Computed values

Cs2GeB4S9 (No. 5) | r2SCAN+rVV10 | ΔE(VB1–VB2) 0.34 eV
NiIrPt6 (No. 139) | r2SCAN | imaginary part of the interband dielectric function at 0.5 eV 207 | imaginary part of the interband dielectric function at 0.75 eV 118 | imaginary part of the interband dielectric function at 1 eV 69 | imaginary part of the interband dielectric function at 1.25 eV 52 | imaginary part of the interband dielectric function at 1.5 eV 39 | imaginary part of the interband dielectric function at 2 eV 26
RbAuO (I4/mmm) | r2SCAN | E_above_hull 0.0 meV per atom | cohesive energy of the solid 3.27 eV per atom | ρ_calc 6.86 g/cm3 | formation energy with SOC -0.930 eV per atom
NaTlCa2F8 (Pmmm) | r2SCAN | principal EFG component Vzz at the Na site -0.76 ×10²¹ V/m² | asymmetry parameter η of the Na EFG tensor 0.55 | abs(CQ) for Na 1.90 MHz | frequency of the uppermost Na NQR line 0.997 MHz | principal EFG component Vzz at the Tl site 14.3 ×10²¹ V/m² | asymmetry parameter η of the Tl EFG tensor 0.43
Hf4Fe4Ge7 (No. 139) | r2SCAN (remark: metallic, and in good metals electrons carry most of the heat) | ratio of bulk modulus to shear modulus 1.55 | P-wave velocity VP 5.00 km s⁻¹ | transverse sound velocity 2.94 km s⁻¹ | average sound velocity 3.26 km s⁻¹ | Debye characteristic temperature 391 K | minimum lattice thermal conductivity 0.98 W m-1 K-1
LiSrBrCl2 (No. 11) | r2SCAN+rVV10 | bromine 4p occupation number per atom 5.8 | band center ε_4p − E_VBM of occupied Br states -0.91 eV | chlorine 3p occupation number per atom 5.8 | band center ε_3p − E_VBM of occupied Cl states -1.32 eV
Cu3Mn4O12 (No. 71) | r2SCAN+U | mean atoms-in-molecules (AIM) charge on Cu 1.31 e | mean atoms-in-molecules (AIM) charge on Mn 2.05 e | mean atoms-in-molecules (AIM) charge on O -1.01 e
C8H6Br2O4 (No. 14) | r2SCAN+rVV10 shifted to the HSE06 gap | long-wavelength refractive index 1.94 | electronic contribution to the dielectric constant 3.75 | refractive index at a wavelength of 589 nm 2.14 | Δn (long-wavelength limit) 0.205 | birefringence (λ = 589 nm) 0.409 | photon energy hν at the 1 per micron onset of direct absorption 2.28 eV
VZnGa (P4/nmm) | r2SCAN | mean atoms-in-molecules (AIM) charge on V 0.45 e | mean atoms-in-molecules (AIM) charge on Zn -0.09 e | mean atoms-in-molecules (AIM) charge on Ga -0.37 e
LaMgGeF (P4/nmm) | r2SCAN | mh* (ab plane) 0.28 m₀ | mh* along c 7.0 m₀
C16H38Cl2CuN6O8 (No. 2) | r2SCAN+rVV10 | average atomic basin volume of nitrogen from Bader analysis 10.4 Å^3 | average atomic basin volume of hydrogen from Bader analysis 6.2 Å^3 | average atomic basin volume of copper from Bader analysis 10.4 Å^3 | average atomic basin volume of carbon from Bader analysis 7.9 Å^3 | average atomic basin volume of oxygen from Bader analysis 16.1 Å^3 | average atomic basin volume of chlorine from Bader analysis 5.4 Å^3
PdPtSn (No. 194) | r2SCAN | Fermi-level DOS projected onto Pd 4d orbitals (per eV per Pd atom) 0.42 | Fermi-level DOS projected onto Pt 5d orbitals (per eV per Pt atom) 0.26 | Fermi-level DOS projected onto Sn 5s orbitals (per eV per Sn atom) 0.068 | Fermi-level DOS projected onto Sn 5p orbitals (per eV per Sn atom) 0.37
La2AgSi3 (No. 69) | r2SCAN | G 59.0 GPa | Young's modulus 145 GPa | negative ratio of transverse to axial strain 0.23 | ρ_calc 5.75 g/cm3 | bulk modulus (K) 86.9 GPa | universal anisotropy index A^U 0.17
Co2Ge3Se3 (R-3) | r2SCAN | density of states effective mass for electrons 5.8 m₀ | conduction-band effective DOS at 300 K 3.5e+20 cm⁻³ | energy offset of the second conduction band from the first 0.00 eV | effective mass of a hole (m*h) 0.25 m₀ | density of states effective mass of holes 0.23 m₀ | Nv at 300 K 2.8e+18 cm⁻³
C6H14Cl4N2Pd (No. 2) | HSE06 | calculated band-gap energy 3.17 eV
CsPaAs2 (No. 166) | r2SCAN+rVV10 | principal EFG component Vzz at the Cs site -16.0 ×10²¹ V/m² | asymmetry parameter η of the Cs EFG tensor 0.00 | abs(CQ) for Cs 1.33 MHz | frequency of the uppermost Cs NQR line 0.284 MHz | principal EFG component Vzz at the Pa site 23.3 ×10²¹ V/m² | asymmetry parameter η of the Pa EFG tensor 0.00